Formula; System; Functional; Remark; Length of the shortest tantalum–hydrogen bond [Å]; Largest bonded Ta–H distance [Å]; Minimum bond distance r_min(Ta–Ta) [Å]; max. Ta-Ta bond distance [Å]
clean Ta(110) surface; "surface Ta atom (bonded to 2 H and 10 Ta; level with the adsorbate-free surface's top heavy atom; one of 2 alike) beside reacted SiH3(NiPr2) (split into C6H14NSi (on Ta) and 3 × H (on Ta)), coverage 0.81 per nm²"; r2SCAN+rVV10; other products may be lower; 1.99; 2.02; 2.80; 3.29